Ag substituting for one Si atom at a depth of 0.6 Å in Si-terminated C54 TiSi2(111), axis convention a < b < c by rev-vdW-DF2 (remark: this method missed its lab check on pure metals; the clean surface is partly reconstructed; metastable, as a structure with a displaced host atom lies lower) → substitution energy (Ag taken from solid Ag, Si returned to solid Si) 1.02 eV, segregation energy (from the like site 4.4 Å deep, negative if this site is favored) -0.89 eV
interstitial O at the Σ5 (210)[001] symmetric tilt grain boundary in fluorite NiSi2, one solute atom per 1.30 nm² by PBEsol (remark: not checked against measurements; the cut leaves faces that lie above the crystal's plain ones) → Rice-Wang change in the work of separation per solute atom (negative if embrittling) (solute left where the cleavage finds it) -0.54 eV
NH2/H-terminated AlN(10-10) (one NH2 per surface Al, one H per surface N), reaction N-H* + GaMe3 → N-GaMe2* + CH4 (first ligand exchange), A_cell = 0.93 nm² by transition-state theory on rev-vdW-DF2//r2SCAN+rVV10 (remark: r2SCAN+rVV10 missed its lab check on barriers) → log10 of the rate constant of crossing the barrier in s⁻¹ (from the adsorbed state, 100 °C) -3.5, log10 of the rate constant of crossing the barrier in s⁻¹ (from the adsorbed state, 200 °C) 0.0, log10 of the rate constant of crossing the barrier in s⁻¹ (from the adsorbed state, 300 °C) 2.2, log10 of the rate constant of crossing the barrier in s⁻¹ (from the adsorbed state, 400 °C) 3.8
NH3 on an otherwise clean Ir(111) surface, molecular adsorbate, areal density 0.98 nm⁻² by r2SCAN+rVV10 → net Bader charge on the adsorbate 0.22 e, work function change on adsorption -1.04 eV